Computed values

When hexagonal MgMn5Se6 (No. 189) is calculated with BLYP, the largest atomic spin magnetic moment is 4.564 Bohr magnetons.
We ran r2SCAN on P on the Se site (P_Se) in tetragonal MnFe3Se4 (No. 111) (1 out of 16) and found that its largest atomic spin magnetic moment is 3.185 Bohr magnetons.